Computed values

Calculations on an O vacancy in the interface region of SiO₂ on Si(001), model 3 (depth 0.3 Å in Si (interface 1), site coordinated by 2 Si) with r²SCAN (remark: one site in one model; shallow levels aren't counted) yield a stable charge state throughout the Si band gap of 0.00 e.

Calculations on an N dangling bond (back-bonded to two Si atoms) with added F near the Si₄O₅N₂/Si(001) interface (3.7 Å into the a-Si₄O₅N₂ from interface 2) with HISS (remark: one site in one model; shallow levels aren't counted; a lower structure may be missing) yield a stable charge state throughout the Si band gap of 0.00 e.